Simulation summary

ScPdNi2 (P4/mmm) / PBEsol / cell parameter a: 3.773 angstrom / c lattice constant: 3.731 angstrom
Au2BaP4 (Fddd), point defect Pb_P, sublattice concentration 1/16 / r²SCAN / cell parameter a: 6.400 angstrom / unit-cell parameter b: 9.262 angstrom / c lattice constant: 22.69 angstrom / mean dopant–neighbour distance over the 3 closest atoms: 2.710 angstrom / relative change in volume per atom: 3.015 %
Mg4La2PtCu (Amm2) / r²SCAN / cell parameter a: 8.228 angstrom / unit-cell parameter b: 4.400 angstrom / c lattice constant: 10.35 angstrom / volumetric mass density: 5.615 g/cm³ / mean nearest-neighbour distance: 2.829 angstrom / minimum interatomic distance: 2.777 angstrom
Ga2Cu2ScMg (P-3m1) / r²SCAN / cell parameter a: 4.258 angstrom / c lattice constant: 6.106 angstrom / volumetric mass density: 5.816 g/cm³ / mean nearest-neighbour distance: 2.602 angstrom / minimum interatomic distance: 2.459 angstrom
ordered PtSe1.2Te0.8 (P-3m1), point defect As_Te (site 2 of 2), sublattice concentration 1/12 / r2SCAN+D3(BJ) / cell parameter a: 3.850 angstrom / c lattice constant: 26.02 angstrom / mean dopant–neighbour distance over the 3 closest atoms: 2.509 angstrom / relative change in volume per atom: -0.411 %
Cu2GaAlSe4 (I-42m) / r²SCAN / cell parameter a: 5.542 angstrom / c lattice constant: 11.29 angstrom
A15 Mo3Ge (Pm-3n), Au substituting for Mo, 1 in 24 / r²SCAN / cell parameter a: 4.948 angstrom / mean dopant–neighbour distance over the 14 closest atoms: 2.906 angstrom / relative change in volume per atom: 0.814 %
RuTaBa2O6 (Fm-3m), point defect Sb_Ta, sublattice concentration 1/4 / r²SCAN / cell parameter a: 8.116 angstrom / mean dopant–neighbour distance over the 6 closest atoms: 1.970 angstrom / relative change in volume per atom: 0.313 %
AuAg3In2 (P3m1), Hg substituting for Ag (site 4 of 6), 1 in 24 / r²SCAN / cell parameter a: 3.054 angstrom / c lattice constant: 29.44 angstrom / mean dopant–neighbour distance over the 12 closest atoms: 3.050 angstrom / relative change in volume per atom: 0.551 %
Nb3Si2 (P4/mbm), point defect Ca_Nb (6-fold site), sublattice concentration 1/18 / r²SCAN / cell parameter a: 6.757 angstrom / c lattice constant: 3.534 angstrom / mean dopant–neighbour distance over the 6 closest atoms: 2.730 angstrom / relative change in volume per atom: 1.759 %
V3Ru4Zn (R-3m) / r²SCAN / cell parameter a: 4.217 angstrom / c lattice constant: 20.67 angstrom / volumetric mass density: 9.742 g/cm³ / mean nearest-neighbour distance: 2.544 angstrom / minimum interatomic distance: 2.516 angstrom
alpha-Pd3Nb, point defect Pb_Nb, sublattice concentration 1/9 / r²SCAN / cell parameter a: 3.923 angstrom / c lattice constant: 8.028 angstrom / mean dopant–neighbour distance over the 12 closest atoms: 2.862 angstrom / relative change in volume per atom: 1.133 %
Y2OS2 (P21/c), point defect I_S (5-fold site), sublattice concentration 1/16 / r²SCAN / cell parameter a: 8.395 angstrom / unit-cell parameter b: 6.915 angstrom / c lattice constant: 6.880 angstrom / mean dopant–neighbour distance over the 5 closest atoms: 3.060 angstrom / relative change in volume per atom: 2.062 %
ordered Mg0.2Hg0.8Se (F222), point defect As_Se (site 1 of 3), sublattice concentration 1/15 / r²SCAN / cell parameter a: 6.121 angstrom / unit-cell parameter b: 6.155 angstrom / c lattice constant: 30.61 angstrom / mean dopant–neighbour distance over the 4 closest atoms: 2.563 angstrom / relative change in volume per atom: -0.405 %
Pb2Mg2S3Se (Pm) / r²SCAN / cell parameter a: 6.875 angstrom / unit-cell parameter b: 3.969 angstrom / c lattice constant: 7.061 angstrom
La2Cu3MnGe4 (C222) / r²SCAN / cell parameter a: 6.024 angstrom / unit-cell parameter b: 6.039 angstrom / c lattice constant: 10.22 angstrom